Calculated properties

ordered Hf0.25Ti0.75Si [Pm, #6] was studied in PBE, where its V/N equals 15.5 Å3/atom.